DFT results

* COS on Ir(111) bearing a (2×2) quarter layer of O at fcc sites, molecular adsorbate, areal density 0.98 nm⁻²: r2SCAN+rVV10 (remark: at best metastable, as a reacted form is lower in r2SCAN+rVV10) length of the shortest adsorbate-to-surface S-Ir bond 2.29 Å, length of the shortest adsorbate-to-surface C-Ir bond 2.11 Å, largest S-C bond length change upon adsorption 0.214 Å, largest C-O bond length change upon adsorption 0.028 Å
* amorphous 2:1:3 indium-gallium-zinc oxide, Ga atom (bonded to 5 O at 1.86 to 2.33 Å), no defects, quench #1: LAK on r2SCAN geometries (remark: such values missed their lab check; a learned potential made the glass) nuclear quadrupole coupling constant C_Q of ⁷¹Ga -16.7 MHz
* amorphous 5:1:3 indium-gallium-zinc oxide, O atom (bonded to 4 In; 2.47 Å from the defect) at interstitial H (charge -1; as H on metal; nearest metals In at 1.8 Å, In at 2.1 Å, Zn at 2.3 Å, In at 3.2 Å and In at 3.3 Å): r2SCAN (remark: such values missed their lab check; a learned potential made the glass; usually not the lowest form at this charge; includes a lasting rearrangement of the glass) ¹⁷O quadrupolar coupling constant C_Q 3.55 MHz, asymmetry parameter of the nuclear quadrupole interaction 0.74
* tetragonal rutile O$_{2}$Sn, Si$_{Sn}$ center: r2SCAN with HSE06 band edges upper limit of the stable charge-state range 1 e, lowest value of q among the stable charge states 0.00 e